1. Na2AlVF7 (Imma): r²SCAN+U hull distance 14 meV per atom, theoretical density 3.19 g/cm3